Ti3MoCo2 (Cmmm); PET-OMat-S (machine-learned potential); B_0 166 GPa
monoclinic CuSbS₃ (C2/m); BEEF-vdW; mean atomic volume 27 Å³ per atom
tetragonal HfRb₄Te₄ (I4̄2m); DSH; calculated widest band gap in the vicinity of the Fermi level 4.208 eV; calculated occupied-unoccupied gap 4.208 eV
trigonal ZrHfCTe (P3̄m1), neutral tellurium-on-hafnium antisite defect (Te_Hf), pure-element reservoirs, 32-atom supercell; SevenNet-0 (machine-learned potential); ΔE_f 4.0 eV
SnPtO4 (P2/m), neutral Sn-on-Pt antisite, 24-atom cell; GGA-PBEsol; mean radial displacement of the defect's first coordination shell (positive outward) 0.040 Å; maximum displacement of a host atom from its unrelaxed position 0.077 Å
rhombohedral potassium hexafluoroiridate(V) (R3̄m), (112̄0)-oriented surface, 3.8 Å slab; HSE06 hybrid DFT; ionization potential (IP) 8.2 eV
monoclinic Mn₄PSb₂As (Pm); HSE12s; net spin moment 1.8 μB per atom
orthorhombic SnZrSe₄ (Pmn2₁); optB88-vdW; formation energy per atom -0.8 eV/atom
rhombohedral AuCo₂Si₄ (R3̄m), arsenic substituting for silicon (As_Si) (10-fold site), 1 in every 16 substituted; DFT-LDA (remark: doubtful: it includes the strain energy of another functional's geometry); substitutional energy 0.7 eV
trigonal NbTaCN (P3m1); MACE-MPA-0 (machine-learned potential); elastic tensor component C44 61.21 GPa; Poisson's ratio (Voigt–Reuss–Hill average) 0.334; isotropic aggregate V_P 6.257 km s⁻¹; polycrystalline shear wave velocity 3.121 km s⁻¹; θ_D from the mean sound velocity 464.4 K
tetragonal MoAl₂O₆(100) surface (P4₂/mnm), 9.0 Å slab; optB86b-vdW; electron affinity (EA) 6.7 eV
rhombohedral La₈P₃NS₃ (R3̄m), tellurium substituting for phosphorus (Te_P), 1 in every 6 substituted; HSE06 hybrid DFT (remark: doubtful: it includes the strain energy of another functional's geometry); substitutional energy 0.5 eV